Calculated properties

SrMnF6 (space group R-3m), (01-12) surface, ending in F over 2 F, from the bulk band edges
functional: r²SCAN+U
ionization energy: 9.3 eV